First-principles data

formula; symmetry; system; functional; remark; E_ads per N atom (vs. ½ N2, negative = exothermic, ZPE excluded) [eV]
cubic AlIr; #221; freestanding 1.06 nm (110) film, slab of 5 atomic layers, ordered N adlayer (7.9 atoms/nm²) on the top surface; RPBE on rescaled r2SCAN geometries; not checked against measurements; 0.86
cubic rhodium aluminide; #221; freestanding 0.63 nm (110) film, slab of 3 atomic layers, ordered N adlayer (8 atoms/nm²) on the top surface; RPBE on rescaled r2SCAN geometries; not checked against measurements; 1.01
cubic nickel monoaluminide; #221; freestanding 1.82 nm (110) film, slab of 9 atomic layers, ordered N adlayer (8.6 atoms/nm²) on the top surface; RPBE on rescaled r2SCAN geometries; not checked against measurements; 0.65
MoSi2; I4/mmm; free-standing 1.13 nm thick (110) film, 5 atomic layers, with 5.6 N atoms/nm² adsorbed in an ordered layer on the top face; RPBE on rescaled r2SCAN geometries; not checked against measurements; -0.21
orthorhombic titanium disilicide; #70; freestanding 1.7 nm (001) film, thickness of 8 atomic layers, top surface covered by an ordered layer of adsorbed nitrogen at 5.1 atoms nm⁻², lattice parameters ordered a < b < c; PBEsol on rescaled r2SCAN geometries; not checked against measurements; -1.47
cubic iridium; #225; freestanding 1.11 nm (111) film, slab of 5 atomic layers, ordered N adlayer (7.8 atoms/nm²) on the top surface; r2SCAN meta-GGA; "not checked against measurements; the adsorbed layer is unstable against desorbing as molecules"; 0.24
cubic ruthenium aluminide; #221; freestanding 0.63 nm (110) film, slab of 3 atomic layers, ordered N adlayer (7.9 atoms/nm²) on the top surface; PBEsol on rescaled r2SCAN geometries; not checked against measurements; -0.29
cubic tungsten; #229; freestanding 0.67 nm (110) film, slab of 3 atomic layers, ordered N adlayer (7 atoms/nm²) on the top surface; PBEsol on rescaled r2SCAN geometries; not checked against measurements; -1.90
cubic molybdenum; #229; freestanding 0.73 nm (111) film, slab of 8 atomic layers, ordered N adlayer (5.8 atoms/nm²) on the top surface; PBEsol on rescaled r2SCAN geometries; not checked against measurements; -1.90
cubic copper; #225; freestanding 0.72 nm (100) film, slab of 4 atomic layers, ordered N adlayer (7.8 atoms/nm²) on the top surface; PBEsol on rescaled r2SCAN geometries; not checked against measurements; -0.01
cubic tantalum; #229; freestanding 1.17 nm (110) film, slab of 5 atomic layers, ordered N adlayer (6.5 atoms/nm²) on the top surface; RPBE on rescaled r2SCAN geometries; not checked against measurements; -1.84
hexagonal ruthenium; #194; freestanding 1.71 nm (0001) film, slab of 8 atomic layers, ordered N adlayer (7.9 atoms/nm²) on the top surface; r2SCAN meta-GGA; not checked against measurements; -0.67
MoP; P-6m2; free-standing 1.75 nm thick (0001) film, 11 atomic layers, both faces Mo-terminated, with 5.5 N atoms/nm² adsorbed in an ordered layer on the top face; r2SCAN meta-GGA; not checked against measurements; -1.96
cubic scandium trialuminide; #221; freestanding 3.07 nm (111) film, slab of 13 atomic layers, ordered N adlayer (3.5 atoms/nm²) on the top surface; PBEsol on rescaled r2SCAN geometries; not checked against measurements; -1.30
NbAs; I41md; free-standing 1.18 nm thick (001) film, 8 atomic layers, unlike faces with the top one Nb-terminated, with 8.3 N atoms/nm² adsorbed in an ordered layer on the top face; RPBE on rescaled r2SCAN geometries; not checked against measurements; -0.43
cubic cobalt disilicide; #225; freestanding 0.61 nm (111) film, slab of 6 atomic layers cleaved to leave Si 0.77 Å above the underlying Co plane on each face, upper face carrying an ordered array of 8.2 N adatoms per nm²; PBEsol on rescaled r2SCAN geometries; not checked against measurements; 1.11